Computed values

Calculations on TiRuSi [Ima2] with DFT-r2SCAN yield a nearest neighbours (Ru–Si) of 2.40 Å and a nearest neighbours (Ti–Si) of 2.61 Å.
With r²SCAN+rVV10, we obtain for C12H44Cl6N6O4 [P-1] a mean Bader basin volume (C) of 7.8 Å³, a mean Bader basin volume (H) of 4.2 Å³, a mean Bader basin volume (O) of 19.4 Å³, a mean Bader basin volume (N) of 10.3 Å³ and a mean Bader basin volume (Cl) of 34.2 Å³.
Calculations on SnS [Cmcm] with DFT-HSE06 yield a computed band gap of 1.3 eV. As measured, SnS (orthorhombic, Pnma) has a band gap of 1.08 eV.
Calculations on La2MgZn2 [Cmmm] with DFT-r2SCAN yield a log moment slope with log volume of 5.60 and a hydrostatic bulk modulus of 35.5 GPa.
Calculations on K2Cu2GeS4 [P2/c] with DFT-r2SCAN yield an electron density of states mass of 0.46 m_e, an effective density of conduction states at 300 K of 7.9e+18 per cm³, a distance to the next conduction band of 0.37 eV, a hole mass of 2.8 m_e, a hole density of states mass of 8.5 m_e and an effective density of valence states at 300 K of 6.2e+20 per cm³.
Calculations on TbAl [Pbcm] with DFT-r2SCAN yield a states at the Fermi level of 0.52 per eV per atom.
Calculations on Na2CdSn [P6_3/mmc] with DFT-r2SCAN yield a states at Fermi level with spin-orbit coupling of 0.06 per eV per atom.
Calculations on Sr4In3 [R-3] with DFT-r2SCAN yield a bulk modulus of 28 GPa.